First-principles data

r²SCAN+rVV10 run on a-SiO2 slab with a surface OH concentration of 4.1 per nm², reaction O-H* + O-Nb(OEt)4* → (O)2Nb(OEt)3* + EtOH (later ligand exchange; following O-H* + Nb(OEt)5 → O-Nb(OEt)4* + EtOH; the grafted Nb is bonded to one O and one OH of the surface), 1.45 nm² supercell (remark: this method missed its lab check on barriers; one patch of a glass that a learned potential made) finished: activation energy = 0.34 eV, reverse energy barrier from the product state before desorption = 0.92 eV, overall ΔE‡ including the desorption step (greatest rise from any state to any that follows it) = 1.42 eV